First-principles data

r²SCAN+rVV10 predicts that K2NaAuO2 (space group Ibam) has a magnetic moment of 0.0 μB/atom. r²SCAN gives orthorhombic K2SnO2 (space group P212121, no. 19) a magnetic moment of 0.0 μB/atom. HSE06+D3 gives LiScIn2F6 (space group Fm-3m) a magnetic moment of 0.0 μB/atom. r²SCAN+rVV10 predicts that rhombohedral Ba2Zn3Se (space group R-3m, no. 166) has a magnetic moment of 0.0 μB/atom. r²SCAN predicts that tetragonal Nb3Ru (space group P4/mmm, no. 123) has a magnetic moment of 0.0 μB/atom. r²SCAN gives orthorhombic BaSnCl4 (space group Amm2, no. 38) a magnetic moment of 0.0 μB/atom. optB86b-vdW predicts that monoclinic Sb2OS2 (space group P21/m, no. 11) has a magnetic moment of 0.0 μB/atom. r²SCAN predicts that Hg4Tl2In (space group R-3m) has a magnetic moment of 0.0 μB/atom.